PBE+U run on A-site-ordered perovskite Fe₄Cu₃LaO₁₂ finished: formation energy = -1.6 eV/atom
r2SCAN+rVV10 run on K2TiAt2I4 (P4/mnc) finished: formation energy = -1.1 eV/atom